Computed values

1. the reaction Ta(NH2)* → Ta* + NH2* on N-terminated ε-TaN(10-11): RPBE//rev-vdW-DF2 forward barrier Ea,fwd, referenced to the adsorbed reactant 1.01 eV
2. surface reaction CH3CCHCCH3_ads → CH3CCHCCH2_ads + H_ads on CoSi(100), Co/Si termination: optB88-vdW//rev-vdW-DF2 (remark: the same calculation in rev-vdW-DF2 missed its lab check) forward barrier Ea,fwd, referenced to the adsorbed reactant 0.38 eV
3. the reaction Ir(cyclo[C(CH2)CHCHCHCH])(cod)* → Ir(cod)* + cyclo[C(CH2)CHCHCHCH]* on Ir(111), cod: 1,5-cyclooctadiene: rev-vdW-DF2 (remark: this method missed its lab check) forward barrier Ea,fwd, referenced to the adsorbed reactant 0.43 eV
4. reaction Co(CH3N(CH3)CH2CHN(CH3)CH3)Cl* → Co(CH3N(CH3)CH2CHN(CH3)CH3)* + Cl* on Co(0001): RPBE//rev-vdW-DF2 forward barrier Ea,fwd, referenced to the adsorbed reactant 0.16 eV
5. the reaction SiClF* → SiCl* + F* on Si/Ti-terminated C54-TiSi2(131) (axes a < b < c): r2SCAN+rVV10//rev-vdW-DF2 (remark: the same calculation in rev-vdW-DF2 missed its lab check) forward barrier Ea,fwd, referenced to the adsorbed reactant 0.24 eV
6. elementary step CF2C(O)CC(CF3)O* + * → CC(CF3)O* + CF2CO* on Rh(211): rev-vdW-DF2 (remark: this method missed its lab check) forward barrier Ea,fwd, referenced to the adsorbed reactant 0.94 eV
7. the reaction CH3O* → CH3* + O* on Si/Ti-terminated Ti5Si3(0001): RPBE//rev-vdW-DF2 (remark: its magnetic state may differ from rev-vdW-DF2's; the program warned about an electronic state) forward barrier Ea,fwd, referenced to the adsorbed reactant 0.97 eV
8. *CH3NHCH2CH → *CH3NHCH2C + *H over Ni(111): optB88-vdW//rev-vdW-DF2 (remark: the same calculation in rev-vdW-DF2 missed its lab check) forward barrier Ea,fwd, referenced to the adsorbed reactant 0.44 eV
9. the reaction BI* → B* + I* on Cu(111): optB88-vdW//rev-vdW-DF2 (remark: the same calculation in rev-vdW-DF2 missed its lab check) forward barrier Ea,fwd, referenced to the adsorbed reactant 0.72 eV
10. MoOCl2* → MoOCl* + Cl* on the Si-terminated (10-11) surface of hexagonal MoSi2: RPBE//rev-vdW-DF2 forward barrier Ea,fwd, referenced to the adsorbed reactant 0.81 eV
11. the reaction Ir(CH2CCH2)(CO)3* → Ir(CO)3* + CH2CCH2* on Si-terminated IrSi(011) (axes b < a < c): optB88-vdW//rev-vdW-DF2 (remark: the same calculation in rev-vdW-DF2 missed its lab check) forward barrier Ea,fwd, referenced to the adsorbed reactant 0.64 eV
12. decomposition of *CH2C to *CH2 and *C over γ-TiAl(110) with Al termination: rev-vdW-DF2 (remark: this method missed its lab check) forward barrier Ea,fwd, referenced to the adsorbed reactant 1.35 eV
13. the reaction Mo(NH3)F5* → Mo(NH2)(HF)F4* on Mo/N-terminated β-Mo2N(001): RPBE//rev-vdW-DF2 (remark: a reactant or product has no intact minimum; further bonds break past the saddle) forward barrier Ea,fwd, referenced to the adsorbed reactant 0.32 eV
14. the reaction RuO(dmpd)* → Ru(dmpd)* + O* on Ru(0001), dmpd: 2,4-dimethylpentadienyl: rev-vdW-DF2 (remark: this method missed its lab check; the barrier may be far too high, as the path may not begin at the reactant's lowest pose) forward barrier Ea,fwd, referenced to the adsorbed reactant 0.36 eV
15. splitting of surface-bound Si2H6 into 2 surface-bound SiH3 fragments on molybdenum(110) with a pre-existing bromine coverage of 3.6 atoms per nm², slab cell with a surface area of 1.12 nm²: r2SCAN+rVV10//rev-vdW-DF2 (remark: the same calculation in rev-vdW-DF2 missed its lab check on clean surfaces' barriers; it may split as it lands; only an estimate, as no saddle converged; further bonds break past the saddle; the top lies below the separated reactants or products) forward barrier Ea,fwd, referenced to the adsorbed reactant -0.10 eV
16. reaction cyclo[CH2CHCHCHCHCH]* → C6H6* + H* on Si-terminated TiSi(210) (axes b < c < a): optB88-vdW//rev-vdW-DF2 (remark: the same calculation in rev-vdW-DF2 missed its lab check) forward barrier Ea,fwd, referenced to the adsorbed reactant 0.39 eV
17. CH3NH2* dissociation to CH2NH2* + H* on Si-terminated RhSi(011), a MnP-type structure indexed with b < a < c: rev-vdW-DF2 (remark: this method missed its lab check) forward barrier Ea,fwd, referenced to the adsorbed reactant 1.47 eV, ETS relative to the gas-phase reactant 0.02 eV
18. the reaction C2H5* → CH3* + CH2* on Si-terminated Mo5Si3(110): RPBE//rev-vdW-DF2 forward barrier Ea,fwd, referenced to the adsorbed reactant 2.52 eV
19. H abstraction from SiH3N(C(CH3)(NCH3))(CH3)* by the Si-terminated NiSi2(111) surface to give SiH2N(C(CH3)(NCH3))(CH3)* and H*: RPBE//rev-vdW-DF2 (remark: it probably has a faster way to split; the reactant is unbound in this method, so this means little) forward barrier Ea,fwd, referenced to the adsorbed reactant 0.18 eV
20. the reaction Al(iPr-amd)(C2H5)* → Al(iPr-amd)* + C2H5* on Al/Co-terminated CoAl(110), iPr-amd: N,N'-diisopropylacetamidinate: r2SCAN+rVV10//rev-vdW-DF2 (remark: the same calculation in rev-vdW-DF2 missed its lab check; the slab's lower magnetic state isn't used; the top lies below the separated reactants or products) forward barrier Ea,fwd, referenced to the adsorbed reactant -0.08 eV
21. the reaction Ti(NH3)F2* → Ti(NH2)(HF)F* on N/Ti-terminated TiN(100): r2SCAN+rVV10//rev-vdW-DF2 (remark: the same calculation in rev-vdW-DF2 missed its lab check; probably too high; only an estimate, as no saddle converged) forward barrier Ea,fwd, referenced to the adsorbed reactant 2.29 eV
22. Ni(CH3C(O)CHC(CH2)O)* → Ni* + CH3C(O)CHC(CH2)O* on Ni/Si-terminated NiSi(111): RPBE//rev-vdW-DF2 forward barrier Ea,fwd, referenced to the adsorbed reactant 0.80 eV
23. the reaction Al(C2H5)3* → Al(C2H5)2* + C2H5* on Al-terminated Al3Ta(110): r2SCAN+rVV10//rev-vdW-DF2 (remark: the same calculation in rev-vdW-DF2 missed its lab check; it probably has a faster way to split; an earlier saddle may be higher; the top lies below the separated reactants or products) forward barrier Ea,fwd, referenced to the adsorbed reactant 0.13 eV, ETS relative to the gas-phase reactant -1.48 eV
24. elementary step SiH2I* → SiHI* + H* on the Ru/Si-terminated (110) surface of RuSi in the CsCl structure type: rev-vdW-DF2 (remark: this method missed its lab check) forward barrier Ea,fwd, referenced to the adsorbed reactant 0.79 eV